First-principles data

Within r²SCAN with semicore states, an O atom (bonded to 1 In and 2 Zn at 1.87 to 2.06 Å) in amorphous InGaZnO4 of low density (4.75 g/cm³) (defect-free, quenched sample 4) (remark: such values missed their lab check; a learned potential made the glass) is found to have an oxygen-17 quadrupolar coupling C_Q of 5.26 MHz.